Computed values

PBEsol on HSE06 geometries predicts that the Fe_Ga–In_Ga complex in α-GaN (charge q = +1, electron spin 2, symmetry ≈ Cs) has a sum of Fe atomic spin populations of 3.23 electrons, a sum of Ga atomic spin populations of 0.16 electrons, a sum of In atomic spin populations of 0.01 electrons and a sum of N atomic spin populations of 0.60 electrons.